[r2SCAN] orthorhombic CaMn2NAs (#63), neutral antisite arsenic on the nitrogen sublattice, 30-atom cell: mean outward relaxation of the nearest neighbours around the defect = 0.401 Å, maximum change in position of a host atom = 0.403 Å
[r2SCAN] PbSnS2 (P-1), neutral Pb vacancy, 32-atom cell: mean outward relaxation of the nearest neighbours around the defect = 0.137 Å
[HSE06] rhombohedral Cd6HgTe7 (#160), neutral antisite tellurium on the cadmium sublattice (site 5 of 6), 42-atom cell: mean outward relaxation of the nearest neighbours around the defect = 0.176 Å, maximum change in position of a host atom = 0.363 Å
[r2SCAN+D3(BJ)] monoclinic SnHfNb2S8 (#10), neutral vacancy on the sulfur sublattice (next to 1 Nb and 2 Sn), 24-atom cell: mean outward relaxation of the nearest neighbours around the defect = -0.117 Å, maximum change in position of a host atom = 0.437 Å
[r2SCAN] Cs2SnCl2I2 (I4/mmm), neutral Cl vacancy, 35-atom cell: mean outward relaxation of the nearest neighbours around the defect = -0.781 Å, maximum change in position of a host atom = 0.781 Å
[r2SCAN] hexagonal BaPd2Al9 (#191), neutral antisite aluminum on the palladium sublattice, 24-atom cell: mean outward relaxation of the nearest neighbours around the defect = 0.023 Å, maximum change in position of a host atom = 0.024 Å
[r2SCAN] monoclinic CaNi4Al8 (#12), neutral antisite calcium on the nickel sublattice, 26-atom cell: mean outward relaxation of the nearest neighbours around the defect = 0.164 Å, maximum change in position of a host atom = 0.222 Å
[r2SCAN] cubic Fe2AlGe (#221), neutral antisite aluminum on the iron sublattice, 32-atom cell: mean outward relaxation of the nearest neighbours around the defect = 0.039 Å, maximum change in position of a host atom = 0.117 Å
[r2SCAN+D3(BJ)] Ga2Al2TeSe3 (P3m1), neutral Al vacancy (site 2 of 4), 48-atom cell: mean outward relaxation of the nearest neighbours around the defect = -0.055 Å, maximum change in position of a host atom = 0.556 Å
[r2SCAN] orthorhombic PdPt3Ge2 (#26), neutral antisite palladium on the germanium sublattice (next to 4 Pd and 5 Pt), 24-atom cell: mean outward relaxation of the nearest neighbours around the defect = 0.115 Å, maximum change in position of a host atom = 0.330 Å
[r2SCAN] Cs2K2ZnSb2 (R-3m), neutral Zn vacancy, 28-atom cell: mean outward relaxation of the nearest neighbours around the defect = -0.963 Å, maximum change in position of a host atom = 0.963 Å
[r2SCAN] tetragonal Y2PtNi3Si4 (#115), neutral vacancy on the yttrium sublattice, 30-atom cell: mean outward relaxation of the nearest neighbours around the defect = -0.019 Å, maximum change in position of a host atom = 0.076 Å
[HSE06] tetragonal Lu2Si2O7 (lutetium pyrosilicate) (#92), neutral vacancy on the silicon sublattice, 44-atom cell: mean outward relaxation of the nearest neighbours around the defect = -0.195 Å, maximum change in position of a host atom = 1.428 Å
[r2SCAN] tetragonal ScAl2Si (#119), neutral antisite aluminum on the silicon sublattice, 36-atom cell: mean outward relaxation of the nearest neighbours around the defect = -0.001 Å, maximum change in position of a host atom = 0.078 Å
[r2SCAN] tetragonal CaPtN (#131), neutral vacancy on the nitrogen sublattice, 24-atom cell: mean outward relaxation of the nearest neighbours around the defect = -0.364 Å, maximum change in position of a host atom = 0.364 Å
[r2SCAN] monoclinic Sc5Te8 (#12), neutral vacancy on the tellurium sublattice (site 2 of 3), 26-atom cell: mean outward relaxation of the nearest neighbours around the defect = 0.302 Å, maximum change in position of a host atom = 0.347 Å
[HSE06] trigonal ScAl5N6 (#157), neutral vacancy on the aluminum sublattice (site 1 of 2), 36-atom cell: mean outward relaxation of the nearest neighbours around the defect = 0.247 Å, maximum change in position of a host atom = 0.294 Å
[r2SCAN] rhombohedral AsP3 (#146), neutral vacancy on the arsenic sublattice, 36-atom cell: mean outward relaxation of the nearest neighbours around the defect = 0.200 Å, maximum change in position of a host atom = 0.228 Å
[r2SCAN] rhombohedral Ti3Pd2Al2 (#166), neutral antisite aluminum on the titanium sublattice (next to 6 Al, 4 Pd and 4 Ti), 28-atom cell: mean outward relaxation of the nearest neighbours around the defect = -0.025 Å, maximum change in position of a host atom = 0.309 Å
[r2SCAN] rhombohedral NaRuBi2O6 (#146), neutral vacancy on the bismuth sublattice (site 1 of 2), 30-atom cell: mean outward relaxation of the nearest neighbours around the defect = 0.156 Å, maximum change in position of a host atom = 0.351 Å
[r2SCAN] Zr5AlSn3 (P63/mcm), neutral Sn vacancy, 36-atom cell: mean outward relaxation of the nearest neighbours around the defect = -0.021 Å, maximum change in position of a host atom = 0.083 Å
[r2SCAN] tetragonal Sr2Pt3AuAs4 (#115), neutral antisite strontium on the gold sublattice, 40-atom cell: mean outward relaxation of the nearest neighbours around the defect = 0.207 Å, maximum change in position of a host atom = 0.209 Å
[r2SCAN+D3(BJ)] monoclinic TaTe3 (#11), neutral vacancy on the tantalum sublattice (site 1 of 2), 32-atom cell: mean outward relaxation of the nearest neighbours around the defect = 0.060 Å, maximum change in position of a host atom = 0.273 Å
[PBEsol] NiCN2 (Cmcm), neutral C-on-Ni antisite, 32-atom cell: mean outward relaxation of the nearest neighbours around the defect = -0.026 Å, maximum change in position of a host atom = 0.799 Å